Computed values

formula; symmetry; case; method; result
PdSnSe4; C2/m, monoclinic; started as P-1; rVV10; theoretical energy band gap 0.0 eV
MnFe8Pd2Ni; Pmm2, orthorhombic; +1.2% uniaxial strain along [001]; HSE; "density of states N(E) averaged over approximately E_F ± 0.4 eV 0.345 states/eV per atom; spin polarization near the Fermi level -50.33 %; maximum site-projected spin moment 3.654 μB"
PbHg3S2Se2; Fmm2; -; HSE; atomic volume 30 Å^3/atom
Fe4CoTl5; P4/mmm; -; N12; "density of states N(E) averaged over approximately E_F ± 0.2 eV 1.232 states/eV per atom; spin polarization near the Fermi level -68.30 %; maximum site-projected spin moment 2.308 μB"